Relaxed structures from a DFT study of interstitial N at the threading screw (c-type) dislocation in GaN (P63mc)

They can include metastable forms and reference structures, such as a clean host or a free molecule. Learned potentials proposed many of the starting structures, and made any amorphous part.

The defect in the dipole's cell (Ga336N337, charge +1), relaxed in r2SCAN:
673
Lattice="17.5781 -19.2567 2.5678 20.6375 19.2567 -2.5087 0 0 10.3674" pbc="T T T"
N 16.968 10.531 -1.351
N 15.381 13.296 -1.412
N 23.315 10.566 -1.302
N 24.894 13.336 -1.289
N 20.142 10.55 -1.249
N 18.549 13.309 -1.197
N 21.722 13.325 -1.162
N 23.289 16.098 -0.988
Ga 13.749 8.691 -0.933
Ga 26.519 8.741 -0.877
N 20.116 16.084 -0.946
Ga 15.346 11.443 -0.819
Ga 15.345 5.945 -0.67
Ga 24.922 5.993 -0.671
Ga 16.942 8.697 -0.695
Ga 23.329 8.731 -0.665
Ga 24.923 11.485 -0.728
Ga 20.136 8.714 -0.603
Ga 18.538 11.452 -0.628
Ga 21.731 11.471 -0.599
Ga 16.938 14.197 -0.585
Ga 18.542 5.96 -0.518
Ga 21.734 5.978 -0.516
Ga 20.129 14.21 -0.462
Ga 23.321 14.226 -0.508
Ga 23.327 3.246 -0.351
Ga 16.955 3.211 -0.336
Ga 20.146 3.225 -0.286
N 4.237 3.241 -0.246
Ga 18.525 16.953 -0.236
Ga 21.705 16.966 -0.22
Ga 12.197 0.463 0.015
Ga 15.386 0.468 -0.015
Ga 18.57 0.471 -0.004
Ga 21.74 0.484 0.001
Ga 24.881 0.522 -0.028
N 7.489 3.23 0.057
N 32.769 3.229 0.091
N 9.259 0.391 0.232
Ga 2.623 2.29 0.241
Ga 23.387 -2.263 0.361
N 30.496 0.732 0.381
Ga 5.821 2.289 0.355
Ga 34.421 2.26 0.444
Ga 13.826 -2.278 0.48
N 9.049 5.949 0.493
N 31.231 6.005 0.524
Ga 26.57 -2.22 0.563
N 29.522 3.376 0.737
N 10.619 8.703 0.679
Ga 24.981 -5.018 0.76
N 8.945 -3.137 0.779
N 10.736 3.213 0.799
N 29.654 8.754 0.759
N 7.429 -5.915 0.925
Ga 12.244 -5.014 0.913
Ga 10.633 -2.236 0.938
Ga 9.047 2.386 0.867
Ga 31.195 2.51 0.935
Ga 7.39 5.031 0.868
Ga 32.873 5.063 0.907
N 12.221 5.942 0.959
N 28.028 6.031 0.954
N 13.792 8.695 1.022
N 31.388 -3.171 1.119
Ga 8.984 7.776 1.138
N 26.47 8.761 1.078
N 15.386 11.448 1.134
Ga 10.651 -7.757 1.154
Ga 28.161 -4.996 1.154
N 24.892 11.511 1.227
N 5.811 -3.157 1.318
N 26.489 3.196 1.34
N 15.372 5.918 1.287
N 24.895 5.968 1.283
N 16.963 8.687 1.258
N 20.138 8.706 1.35
N 23.309 8.728 1.288
N 18.553 11.461 1.325
Ga 29.738 -7.798 1.42
Ga 9.062 -4.974 1.368
N 13.801 3.135 1.428
Ga 10.581 5.022 1.381
Ga 29.675 5.153 1.383
N 18.553 5.932 1.437
N 21.73 5.949 1.438
N 21.722 11.483 1.354
N 16.977 14.22 1.367
N 23.304 14.259 1.447
Ga 7.476 -7.758 1.508
N 34.525 -3.175 1.51
Ga 29.806 -2.144 1.454
N 29.849 -0.023 1.51
Ga 12.163 7.782 1.522
N 20.136 14.237 1.491
Ga 31.326 -5.049 1.645
N 28.383 0.444 1.559
N 16.975 3.164 1.621
N 23.337 3.185 1.606
Ga 28.097 7.856 1.569
Ga 13.756 10.531 1.626
N 7.159 -0.365 1.664
N 20.158 3.179 1.67
Ga 26.515 10.59 1.725
N 18.552 16.994 1.717
N 21.711 17.005 1.735
Ga 5.875 -5.022 1.788
N 4.158 -0.386 1.81
Ga 28.141 2.358 1.831
Ga 26.52 5.081 1.827
Ga 15.347 7.778 1.826
Ga 15.364 13.26 1.817
Ga 7.395 -2.246 1.89
N 1.015 -0.406 1.862
N 32.876 -0.365 1.889
N 36.06 -0.409 1.936
N 15.417 0.395 1.941
N 24.997 0.424 1.939
Ga 13.751 5.025 1.857
Ga 24.924 7.825 1.854
Ga 16.949 10.525 1.878
Ga 23.331 10.567 1.928
Ga 24.926 13.33 1.94
N 12.252 0.29 1.97
N 18.595 0.418 1.952
N 21.785 0.427 1.96
Ga 12.23 2.219 2.046
Ga 18.544 7.789 1.987
Ga 21.737 7.806 1.998
Ga 20.141 10.544 1.981
Ga 18.546 13.278 2.031
Ga 16.95 5.039 2.087
Ga 23.335 5.064 2.081
Ga 21.734 13.303 2.068
Ga 4.248 -2.275 2.191
Ga 32.929 -2.294 2.151
N 2.609 2.354 2.196
Ga 20.145 5.051 2.155
Ga 23.322 16.062 2.24
N 15.362 -16.041 2.347
N 18.591 -16.025 2.267
N 17.021 -2.335 2.272
N 20.214 -2.325 2.25
N 23.42 -2.32 2.321
Ga 8.803 0.348 2.308
Ga 15.382 2.288 2.308
Ga 24.946 2.329 2.275
N 5.798 2.383 2.304
Ga 20.133 16.038 2.283
N 13.839 -2.358 2.431
Ga 18.566 2.3 2.388
Ga 21.754 2.312 2.386
N 34.419 2.346 2.404
N 16.989 -13.293 2.523
N 20.203 -13.286 2.517
N 18.617 -5.069 2.479
N 21.816 -5.062 2.52
N 26.649 -2.344 2.546
N 18.604 -10.549 2.612
N 17.011 -7.81 2.633
N 20.212 -7.807 2.612
N 15.422 -5.075 2.585
Ga 2.598 0.464 2.596
Ga 5.714 0.478 2.586
N 13.786 -13.281 2.69
N 23.42 -13.29 2.689
N 15.402 -10.547 2.7
N 21.812 -10.547 2.681
N 23.414 -7.801 2.742
N 25.014 -5.05 2.715
Ga 13.847 -0.456 2.748
Ga 17.009 -0.451 2.692
Ga 26.553 -0.456 2.721
Ga 20.187 -0.444 2.692
Ga 23.373 -0.431 2.714
Ga 34.492 0.441 2.721
Ga 37.656 0.454 2.683
Ga 16.999 -16.975 2.825
N 13.815 -7.806 2.805
Ga 31.422 0.569 2.785
N 8.962 2.274 2.824
N 31.21 2.467 2.848
N 7.418 5.06 2.821
N 25.015 -10.551 2.906
N 12.204 -10.519 2.933
N 12.234 -5.083 2.865
N 10.679 -2.416 2.898
N 32.845 5.096 2.864
N 26.607 -7.793 3.016
Ga 18.618 -3.199 2.97
Ga 21.804 -3.19 2.999
Ga 4.197 3.214 2.98
Ga 18.601 -14.221 3.074
Ga 21.788 -14.22 3.15
N 10.611 -7.757 3.111
N 28.217 -5.033 3.108
Ga 15.446 -3.205 3.064
Ga 10.717 -0.529 3.104
N 9.03 7.764 3.095
Ga 15.409 -14.228 3.158
Ga 20.199 -11.466 3.243
Ga 17.029 -5.957 3.203
Ga 20.209 -5.951 3.174
Ga 24.997 -3.173 3.159
Ga 17.013 -11.47 3.251
Ga 18.613 -8.711 3.258
Ga 21.796 -8.708 3.316
Ga 23.391 -5.945 3.293
N 9.01 -4.981 3.329
Ga 7.374 3.18 3.269
Ga 32.891 3.239 3.338
N 10.626 4.97 3.343
N 29.626 5.08 3.338
Ga 13.829 -11.453 3.413
Ga 23.382 -11.468 3.397
Ga 15.432 -8.712 3.351
N 29.786 -7.794 3.377
Ga 13.856 -5.963 3.389
Ga 12.303 -3.232 3.365
N 29.92 -2.283 3.419
Ga 24.976 -8.711 3.522
N 7.43 -7.739 3.465
N 12.205 7.747 3.479
N 28.063 7.824 3.525
Ga 12.242 -8.685 3.586
Ga 26.566 -5.943 3.572
N 31.404 -5.059 3.595
Ga 28.211 -3.189 3.623
N 13.794 10.518 3.581
Ga 10.654 -11.426 3.713
Ga 10.656 -5.919 3.734
N 5.841 -4.971 3.746
Ga 8.977 5.921 3.717
N 26.485 10.581 3.681
Ga 28.151 -8.717 3.848
N 7.426 -2.164 3.849
N 27.963 2.301 3.785
N 13.797 4.983 3.814
N 26.463 5.063 3.783
Ga 31.29 5.978 3.755
N 15.38 7.758 3.781
N 24.896 7.813 3.809
N 16.971 10.526 3.83
N 15.389 13.283 3.767
Ga 9.063 -8.67 3.917
Ga 29.644 3.252 3.944
N 18.557 7.775 3.94
Ga 10.571 8.689 3.907
N 20.143 10.548 3.934
N 23.313 10.568 3.882
N 24.893 13.339 3.895
Ga 29.748 -5.968 4.001
Ga 9.079 -3.154 3.983
N 12.242 2.178 3.991
Ga 10.563 3.136 3.992
N 16.97 5.009 4.041
N 23.31 5.041 4.035
N 21.729 7.794 3.951
Ga 29.701 8.743 3.987
N 18.553 13.303 3.984
N 21.722 13.325 4.022
N 33.01 -2.258 4.092
N 4.251 -2.227 4.146
N 20.144 5.025 4.108
Ga 7.477 -5.915 4.153
N 24.883 2.287 4.227
Ga 12.153 5.925 4.187
Ga 28.097 6.006 4.191
N 20.115 16.082 4.239
N 23.289 16.099 4.197
Ga 31.392 -3.274 4.317
N 15.386 2.247 4.262
N 18.564 2.264 4.342
N 21.734 2.275 4.34
Ga 13.751 8.687 4.251
Ga 26.514 8.749 4.31
Ga 15.35 11.434 4.365
Ga 5.895 -3.167 4.543
Ga 29.843 -0.662 4.488
N 2.64 0.504 4.549
N 5.844 0.538 4.519
Ga 15.345 5.943 4.514
Ga 24.916 6 4.513
Ga 16.943 8.693 4.488
Ga 23.326 8.734 4.519
Ga 24.922 11.488 4.457
N 16.982 -0.489 4.647
N 20.167 -0.481 4.646
N 37.674 0.493 4.637
Ga 26.496 3.28 4.573
Ga 20.137 8.713 4.58
Ga 18.54 11.448 4.555
Ga 21.731 11.471 4.585
Ga 16.943 14.185 4.596
Ga 34.538 -3.247 4.736
N 13.778 -0.505 4.704
N 23.328 -0.477 4.666
N 26.428 -0.473 4.662
N 31.389 0.425 4.729
N 34.514 0.485 4.679
Ga 13.744 3.197 4.651
Ga 18.543 5.959 4.666
Ga 21.733 5.978 4.668
Ga 20.13 14.208 4.722
Ga 23.32 14.227 4.677
N 16.992 -16.916 4.782
Ga 27.996 0.589 4.821
Ga 16.955 3.211 4.848
Ga 23.325 3.246 4.835
N 18.604 -3.224 4.925
Ga 7.503 -0.398 4.903
N 4.242 3.24 4.937
Ga 20.146 3.224 4.898
Ga 18.52 16.946 4.949
N 18.596 -14.174 5.028
N 15.396 -3.227 5.021
N 21.811 -3.221 4.956
Ga 4.256 -0.445 5.044
Ga 21.704 16.966 4.965
N 15.396 -14.18 5.113
N 21.795 -14.166 5.103
N 20.214 -5.963 5.128
N 25.024 -3.216 5.12
Ga 1.06 -0.461 5.092
Ga 32.959 -0.53 5.126
N 10.462 -0.401 5.085
N 17.001 -11.442 5.205
N 20.204 -11.438 5.196
N 18.608 -8.702 5.211
N 17.007 -5.963 5.157
N 23.42 -5.965 5.249
Ga 36.104 -0.482 5.167
Ga 12.197 0.463 5.199
Ga 15.387 0.468 5.169
Ga 18.572 0.471 5.179
Ga 21.744 0.484 5.186
Ga 24.892 0.516 5.153
N 7.49 3.229 5.24
N 15.404 -8.699 5.306
N 21.813 -8.705 5.27
N 13.797 -5.955 5.345
N 12.167 -3.198 5.329
N 32.831 3.222 5.288
N 23.407 -11.451 5.35
N 13.802 -11.433 5.368
N 9.26 0.391 5.417
Ga 2.63 2.29 5.425
Ga 18.596 -16.048 5.494
N 12.199 -8.689 5.542
N 25.012 -8.724 5.477
N 26.612 -5.974 5.529
Ga 17.01 -2.281 5.501
Ga 20.198 -2.278 5.478
Ga 23.384 -2.264 5.547
Ga 5.824 2.288 5.538
Ga 15.412 -16.057 5.567
N 28.244 -3.216 5.584
Ga 34.478 2.261 5.629
Ga 20.191 -13.295 5.746
N 10.607 -11.441 5.67
N 10.59 -5.923 5.693
Ga 18.612 -5.032 5.709
Ga 21.797 -5.03 5.749
Ga 13.827 -2.278 5.664
N 9.049 5.944 5.677
N 31.24 5.972 5.71
Ga 17.009 -13.299 5.751
Ga 18.606 -10.542 5.842
N 28.198 -8.735 5.805
Ga 20.203 -7.787 5.842
Ga 15.428 -5.031 5.815
Ga 26.571 -2.253 5.76
Ga 13.837 -13.283 5.921
Ga 23.373 -13.304 5.915
Ga 15.426 -10.537 5.931
Ga 21.79 -10.544 5.91
N 9.019 -8.682 5.873
Ga 17.02 -7.786 5.864
Ga 24.977 -5.026 5.941
Ga 31.292 2.257 5.942
N 29.623 3.197 5.893
N 10.618 8.691 5.863
N 29.659 8.739 5.942
Ga 13.835 -7.779 6.036
Ga 23.388 -7.791 5.971
N 29.796 -5.97 5.958
N 8.945 -3.136 5.963
N 10.737 3.21 5.983
Ga 24.975 -10.562 6.132
N 7.428 -5.912 6.109
Ga 12.245 -5.012 6.097
Ga 10.634 -2.235 6.122
Ga 9.048 2.385 6.051
Ga 7.39 5.029 6.052
Ga 32.881 5.036 6.098
N 12.221 5.937 6.143
N 28.072 5.969 6.144
Ga 12.241 -10.525 6.163
Ga 26.561 -7.803 6.241
N 13.794 8.685 6.206
Ga 10.651 -7.754 6.338
Ga 28.136 -5.051 6.325
N 31.405 -3.203 6.254
Ga 8.982 7.77 6.322
N 26.487 8.738 6.264
N 15.395 11.422 6.318
N 16.967 8.678 6.442
N 24.899 11.503 6.411
N 5.81 -3.155 6.502
N 26.519 3.168 6.529
Ga 29.717 5.035 6.543
N 15.374 5.913 6.471
N 24.91 5.956 6.468
N 20.142 8.701 6.534
N 23.316 8.722 6.473
N 18.558 11.451 6.509
N 21.727 11.48 6.538
N 16.987 14.194 6.549
Ga 29.74 -7.81 6.605
Ga 9.062 -4.972 6.552
Ga 29.705 -2.386 6.635
N 13.802 3.133 6.612
Ga 10.581 5.019 6.565
N 18.556 5.928 6.621
N 21.736 5.945 6.623
N 23.307 14.257 6.631
Ga 7.476 -7.755 6.692
N 34.531 -3.191 6.689
Ga 12.163 7.776 6.706
Ga 28.116 7.816 6.749
N 20.138 14.235 6.675
Ga 31.336 -5.068 6.829
N 7.159 -0.364 6.848
N 28.229 0.338 6.839
N 16.976 3.162 6.805
N 23.343 3.181 6.791
Ga 13.758 10.519 6.81
N 20.16 3.177 6.854
Ga 26.523 10.576 6.908
N 18.54 16.987 6.902
N 21.707 17.005 6.919
Ga 5.874 -5.021 6.972
N 1.014 -0.407 7.048
N 4.157 -0.385 6.994
Ga 28.157 2.287 7.035
Ga 13.752 5.022 7.041
Ga 26.535 5.057 7.013
Ga 15.349 7.773 7.01
Ga 24.932 7.815 7.038
Ga 15.376 13.23 7.002
Ga 7.395 -2.245 7.074
N 29.518 -0.37 7.051
N 32.867 -0.417 7.098
N 36.056 -0.417 7.127
N 15.417 0.394 7.125
N 18.594 0.417 7.135
N 21.781 0.424 7.143
N 24.986 0.406 7.114
Ga 16.956 10.513 7.063
Ga 23.336 10.562 7.111
Ga 24.929 13.325 7.123
N 12.252 0.289 7.154
Ga 12.23 2.218 7.231
Ga 18.548 7.784 7.172
Ga 21.742 7.802 7.182
Ga 20.146 10.539 7.166
Ga 18.554 13.267 7.216
Ga 32.916 -2.346 7.318
Ga 16.952 5.037 7.271
Ga 20.148 5.049 7.339
Ga 23.342 5.06 7.266
Ga 21.737 13.301 7.251
N 18.604 -16.022 7.449
Ga 4.247 -2.274 7.375
N 20.212 -2.326 7.434
N 2.61 2.354 7.381
Ga 23.32 16.061 7.423
N 15.394 -16.028 7.525
N 17.02 -2.335 7.456
N 23.414 -2.325 7.506
Ga 8.803 0.348 7.493
Ga 15.383 2.286 7.492
Ga 24.949 2.311 7.453
N 5.799 2.384 7.488
Ga 20.129 16.038 7.466
N 13.839 -2.359 7.615
Ga 18.567 2.299 7.571
Ga 21.756 2.308 7.57
N 34.43 2.325 7.589
N 16.995 -13.289 7.706
N 20.205 -13.285 7.701
N 18.614 -5.07 7.663
N 21.81 -5.064 7.704
N 26.646 -2.368 7.739
N 18.604 -10.548 7.796
N 17.01 -7.81 7.818
N 20.21 -7.807 7.796
N 15.42 -5.077 7.769
Ga 2.596 0.464 7.781
Ga 5.713 0.478 7.771
N 13.791 -13.285 7.878
N 23.419 -13.294 7.872
N 15.402 -10.548 7.885
N 21.81 -10.549 7.864
N 23.409 -7.807 7.926
N 25.004 -5.064 7.897
Ga 13.847 -0.457 7.932
Ga 17.008 -0.452 7.876
Ga 26.564 -0.454 7.913
Ga 20.185 -0.445 7.875
Ga 23.372 -0.434 7.897
Ga 31.3 0.409 7.888
Ga 34.472 0.425 7.905
Ga 37.65 0.451 7.867
Ga 17.018 -16.973 8.009
N 13.813 -7.809 7.989
N 12.233 -5.085 8.049
N 8.962 2.275 8.008
N 31.222 2.286 7.974
N 7.418 5.062 8.005
N 25.01 -10.563 8.088
N 12.201 -10.53 8.119
N 10.679 -2.417 8.082
N 32.834 5.048 8.052
N 26.59 -7.829 8.197
Ga 15.445 -3.206 8.248
Ga 18.617 -3.2 8.154
Ga 21.8 -3.192 8.184
Ga 4.197 3.214 8.165
Ga 15.419 -14.224 8.343
Ga 18.604 -14.22 8.258
Ga 21.789 -14.221 8.334
N 10.61 -7.763 8.295
N 28.171 -5.141 8.284
Ga 24.987 -3.183 8.342
Ga 10.716 -0.53 8.288
N 9.03 7.765 8.28
Ga 17.014 -11.468 8.435
Ga 20.198 -11.466 8.427
Ga 18.611 -8.711 8.442
Ga 17.027 -5.957 8.387
Ga 20.206 -5.952 8.358
Ga 15.43 -8.713 8.536
Ga 21.792 -8.711 8.5
Ga 23.382 -5.951 8.477
N 9.009 -4.983 8.513
Ga 12.303 -3.233 8.549
N 29.869 -2.695 8.52
Ga 7.374 3.181 8.453
Ga 32.852 3.169 8.486
N 10.626 4.971 8.527
N 29.644 5.026 8.5
Ga 13.829 -11.459 8.598
Ga 23.378 -11.475 8.581
N 29.785 -7.823 8.56
N 7.433 -7.746 8.649
Ga 13.854 -5.966 8.573
Ga 24.963 -8.73 8.708
N 12.204 7.749 8.664
N 28.071 7.805 8.704
Ga 12.24 -8.692 8.77
Ga 26.529 -5.995 8.767
N 31.422 -5.124 8.782
N 13.791 10.524 8.767
Ga 10.652 -11.451 8.897
Ga 10.655 -5.923 8.918
N 5.843 -4.973 8.93
Ga 28.121 -3.339 8.852
Ga 8.977 5.923 8.902
Ga 31.287 5.959 8.932
N 26.488 10.574 8.862
Ga 28.146 -8.731 9.032
N 7.426 -2.165 9.033
Ga 29.487 -0.953 9.034
N 27.985 2.264 8.987
N 13.797 4.984 8.998
N 26.471 5.044 8.966
N 15.378 7.76 8.965
N 24.9 7.806 8.992
Ga 9.064 -8.681 9.1
N 18.556 7.777 9.125
N 21.729 7.795 9.134
Ga 10.571 8.693 9.091
Ga 29.748 -5.999 9.18
Ga 9.078 -3.156 9.167
N 12.241 2.178 9.175
Ga 10.563 3.136 9.176
Ga 29.636 3.218 9.161
N 16.97 5.01 9.225
N 23.311 5.04 9.218
Ga 29.702 8.735 9.169
Ga 7.478 -5.919 9.336
N 32.997 -2.346 9.26
N 4.249 -2.227 9.33
N 20.144 5.026 9.292
N 15.386 2.247 9.446
N 24.881 2.284 9.404
Ga 12.153 5.927 9.37
Ga 28.105 5.987 9.367
Ga 31.379 -3.347 9.54
N 18.563 2.265 9.525
N 21.734 2.276 9.523
Ga 5.894 -3.168 9.727
N 2.631 0.504 9.734
N 5.84 0.539 9.703
N 16.981 -0.489 9.831
N 20.163 -0.482 9.83
N 31.146 -0.154 9.827
N 37.649 0.49 9.822
Ga 13.744 3.198 9.835
Ga 26.503 3.26 9.753
Ga 34.539 -3.278 9.917
N 13.778 -0.505 9.888
N 23.32 -0.476 9.851
N 26.399 -0.466 9.874
N 34.442 0.466 9.858
N 16.993 -16.919 9.967
Ga 28.046 0.534 9.988
N 18.604 -3.225 10.11
N 21.812 -3.222 10.14
Ga 7.501 -0.398 10.086
N 18.596 -14.176 10.212
N 15.395 -3.228 10.205
Ga 4.251 -0.445 10.227
N 15.394 -14.189 10.299
N 21.795 -14.165 10.287
N 17.007 -5.965 10.341
N 20.214 -5.963 10.313
N 25.029 -3.216 10.303
Ga 32.925 -0.621 10.288
Ga 1.047 -0.46 10.275
Ga 36.072 -0.482 10.346
N 10.461 -0.401 10.269
N 17 -11.445 10.389
N 20.204 -11.438 10.38
N 18.608 -8.704 10.395
N 23.423 -5.963 10.434
N 23.408 -11.449 10.535
N 15.402 -8.705 10.49
N 21.814 -8.704 10.454
N 13.797 -5.957 10.529
N 12.167 -3.199 10.513
N 13.797 -11.45 10.553
Ga 18.595 -16.05 10.678
N 12.199 -8.695 10.726
N 25.016 -8.718 10.665
N 26.626 -5.953 10.726
Ga 17.01 -2.281 10.685
Ga 20.198 -2.278 10.662
Ga 15.407 -16.066 10.755
N 28.274 -3.144 10.817
Ga 17.007 -13.303 10.935
Ga 20.19 -13.295 10.93
N 10.608 -11.457 10.853
N 10.591 -5.925 10.877
Ga 18.612 -5.033 10.893
Ga 21.799 -5.029 10.933
Ga 18.604 -10.543 11.026
N 28.198 -8.731 10.99
Ga 17.018 -7.788 11.048
Ga 20.204 -7.787 11.026
Ga 15.428 -5.033 10.999
Ga 13.825 -13.306 11.101
Ga 23.374 -13.302 11.099
Ga 15.421 -10.545 11.114
Ga 21.791 -10.543 11.094
N 9.02 -8.688 11.056
N 29.793 -5.958 11.138
Ga 13.834 -7.782 11.219
Ga 23.389 -7.788 11.155
Ga 24.977 -10.556 11.318
Ga 12.239 -10.533 11.345
Ga 26.569 -7.787 11.429
